Computed values

Task: estimate the DFT-r2SCAN result for MgPbSSe(11-20) surface in P-6m2 (9.9 Å thick film).
Answer: surface energy 0.4 J/m²

Task: estimate the MACE-MPA-0 (machine-learned potential) result for V₄Rh₄Co(001) surface in I4/mmm (7.3 Å thick film).
Answer: surface energy 2.4 J/m²

Task: estimate the MEAM (force field) result for the (001) surface of PtNi2 in I41/amd (22.0 Å film).
Answer: surface energy 2.1 J/m²

Q: What does MACE-MPA-0+D3(BJ) (machine-learned potential) give for RbCrF₆(11-20) surface in R-3 (3.8 Å thick film) (remark: doubtful)?
A: The surface energy is 0.2 J/m².

Task: estimate the DFT-r2SCAN result for Fe₃Co₂Ni₂(11-20) surface in R3m (6.2 Å thick film).
Answer: surface energy 2.3 J/m²

Q: What does PET-OMat-S+D3(BJ) (machine-learned potential) give for EuI₂(100) surface in Pnma (12.1 Å thick film)?
A: The surface energy is 0.2 J/m².

Q: What does DFT (LDA) give for ordered Cs₀.₅Rb₀.₅BrF(100) surface in I4mm (10.4 Å thick film) (remark: doubtful: it includes the strain energy of another functional's geometry)?
A: The surface energy is 0.3 J/m².

Task: estimate the PET-MAD-S 1.6 (machine-learned potential) result for Rb₄BeP₂(11-20) surface in R-3m (8.6 Å thick film).
Answer: surface energy 0.3 J/m²

Q: What does DFT (LDA) give for the (010) surface of Ga3AlN4 in Cm (7.9 Å film) (remark: doubtful: it includes the strain energy of another functional's geometry)?
A: The surface energy is 2.3 J/m².

Q: What does MACE-MPA-0 (machine-learned potential) give for MgLaAu₂Zn₂(10-10) surface in P-3m1 (15.5 Å thick film)?
A: The surface energy is 1.0 J/m².

Q: What does DFT-PBEsol give for Nb₂Cu₃Al(10-10) surface in P6₃/mmc (4.3 Å thick film)?
A: The surface energy is 2.2 J/m².

Q: What does rMS-RPBEl give for CaPtGa₂(010) surface in Cmcm (15.1 Å thick film) (remark: doubtful: it includes the strain energy of another functional's geometry)?
A: The surface energy is 0.8 J/m².